Calculated properties

ordered KI0.5Br1.5 in C2/m by PBEsol (remark: doubtful) → direction-averaged hole mass m_h (harmonic mean) 2.512 m_0
Rb3KO2 in P-4m2 by WC → direction-averaged hole mass m_h (harmonic mean) 2.905 m_0
Ti2Pt2GeC in R3m by PBEsol → direction-averaged hole mass m_h (harmonic mean) 0.526 m_0
InAl3AsPSb2 in Cm by PBEsol → direction-averaged hole mass m_h (harmonic mean) 0.203 m_0, Hill-averaged shear modulus G_H 29.78 GPa, polycrystalline Young's modulus (Hill) 76.64 GPa, highest phonon frequency at q = 0 for the cell used in the calculation 375.0 cm-1, InAl3As2Sb2–InAl3P2Sb2 mixing energy (Cm endmembers as reference) 5.004 meV atom⁻¹, Poisson's ratio (Voigt–Reuss–Hill average) 0.287
Bi4P2S3 in P-3m1 by r²SCAN+D3(BJ) (remark: doubtful) → direction-averaged hole mass m_h (harmonic mean) 0.283 m_0
LaBiO2S in I4mm by LDA (remark: doubtful) → direction-averaged hole mass m_h (harmonic mean) 1.566 m_0
ordered Sn0.1Ge0.1Si0.8 in Cm by SCAN → direction-averaged hole mass m_h (harmonic mean) 0.211 m_0
Ag2Ga2S3Te in C2 by r²SCAN → direction-averaged hole mass m_h (harmonic mean) 0.369 m_0, highest phonon frequency at q = 0 for the cell used in the calculation 342.9 cm-1
Al4PAs2Sb in I-42m by r²SCAN → direction-averaged hole mass m_h (harmonic mean) 0.320 m_0
Cd4Zn2SSe5 in P3m1 by r²SCAN → direction-averaged hole mass m_h (harmonic mean) 0.357 m_0
Al2Si2S3O3 in P1 by AM05 → direction-averaged hole mass m_h (harmonic mean) 1.169 m_0
RbAlSbH in P3m1 by r²SCAN (remark: doubtful) → direction-averaged hole mass m_h (harmonic mean) 0.263 m_0
KTaSe2 in P-6m2 by PBEsol → direction-averaged hole mass m_h (harmonic mean) 0.649 m_0, Hill-averaged shear modulus G_H 39.10 GPa, polycrystalline Young's modulus (Hill) 98.03 GPa, c11 124.7 GPa, c12 43.45 GPa
CsKScInCl6 in R3 by r²SCAN+rVV10 (remark: doubtful) → direction-averaged hole mass m_h (harmonic mean) 1.019 m_0
InAlSe3 in Cc by rev-vdW-DF2 (remark: doubtful) → direction-averaged hole mass m_h (harmonic mean) 0.409 m_0
Ca2SnS3 in P-3m1 by WC → direction-averaged hole mass m_h (harmonic mean) 0.426 m_0
InBiV2O8 in I-4m2 by PBEsol → direction-averaged hole mass m_h (harmonic mean) 1.290 m_0, highest phonon frequency at q = 0 for the cell used in the calculation 891.4 cm-1
MgYInSiO6 in R3 by MGGAC → direction-averaged hole mass m_h (harmonic mean) 2.378 m_0
Cd2Zn3SSe4 in R3m by vdW-DF2 → direction-averaged hole mass m_h (harmonic mean) 0.300 m_0
ordered Sn0.2Si0.8C in I-4 by r²SCAN → direction-averaged hole mass m_h (harmonic mean) 0.467 m_0, Hill-averaged shear modulus G_H 173.5 GPa, polycrystalline Young's modulus (Hill) 406.7 GPa, c11 403.4 GPa, c12 89.01 GPa
MgGeSe2 in P-3m1 by PBEsol → direction-averaged hole mass m_h (harmonic mean) 0.374 m_0, Hill-averaged shear modulus G_H 36.79 GPa, polycrystalline Young's modulus (Hill) 92.72 GPa, c11 106.8 GPa, c12 41.87 GPa
Sr6Te4SSe in C2/m by HSE06 → direction-averaged hole mass m_h (harmonic mean) 0.394 m_0, Sr6S5Se–Sr6Te5Se mixing energy (C2/m endmembers as reference) 23.81 meV atom⁻¹
In6AlSb7 in R3m by r²SCAN (remark: doubtful: the gap is so narrow that the bands may be inverted) → direction-averaged hole mass m_h (harmonic mean) 0.045 m_0
Cs2Na2OAt2 in I4/mmm by SG4 (remark: doubtful) → direction-averaged hole mass m_h (harmonic mean) 1.689 m_0
MnZnS2 in P-4m2 by r²SCAN+rVV10 → direction-averaged hole mass m_h (harmonic mean) 1.643 m_0, highest phonon frequency at q = 0 for the cell used in the calculation 311.2 cm-1, highest spin moment of any atom 4.186 μ_B
LiTiNO in Pmmn by PBEsol → direction-averaged hole mass m_h (harmonic mean) 0.374 m_0, Hill-averaged shear modulus G_H 111.7 GPa, polycrystalline Young's modulus (Hill) 269.9 GPa, Poisson's ratio (Voigt–Reuss–Hill average) 0.208, longitudinal sound speed in the polycrystalline material 8.789 km/s
BeCd2Zn2Te5 in Imm2 by PBEsol → direction-averaged hole mass m_h (harmonic mean) 0.201 m_0, Hill-averaged shear modulus G_H 20.64 GPa, polycrystalline Young's modulus (Hill) 54.17 GPa, Poisson's ratio (Voigt–Reuss–Hill average) 0.312, longitudinal sound speed in the polycrystalline material 3.628 km/s
Sr3CaS2O2 in P4/mmm by AM05 → direction-averaged hole mass m_h (harmonic mean) 0.775 m_0, Hill-averaged shear modulus G_H 42.75 GPa, polycrystalline Young's modulus (Hill) 104.5 GPa, highest phonon frequency at q = 0 for the cell used in the calculation 320.0 cm-1, Poisson's ratio (Voigt–Reuss–Hill average) 0.222, longitudinal sound speed in the polycrystalline material 5.624 km/s
LiAl2NbO6 in R3 by mTASK → direction-averaged hole mass m_h (harmonic mean) 2.455 m_0
Ba2GeI6 in R-3m by LDA → direction-averaged hole mass m_h (harmonic mean) 1.123 m_0
MgGeS2 in R-3m by TASK → direction-averaged hole mass m_h (harmonic mean) 0.459 m_0
Na4AlInI6 in C2/m by AM05 → direction-averaged hole mass m_h (harmonic mean) 0.503 m_0, Na2AlI3–Na2InI3 mixing energy (Immm endmembers as reference) 0.688 meV atom⁻¹